Q: What does PBEsol+D3 give for the (0 0 1) facet of Cs₂O (cesium oxide) [No. 58] (thickness t = 6.3 Å)?
A: The surface energy is 0.53 J/m2.

Q: What does DFT-PBEsol give for the (100) surface of matlockite-type SrFBr [P4/nmm] (6.3 Å film)?
A: The surface energy is 0.53 J/m2.